Task: estimate the r²SCAN+U result for monoclinic Cr$_{2}$Al$_{3}$Cu$_{5}$O$_{10}$ in C2/m.
Answer: magnetization M 0.00 μB/atom

Q: What does r²SCAN+rVV10 give for LiY2ZrON3 in R3m?
A: The shear modulus μ is 74 GPa and the elastic modulus is 190 GPa.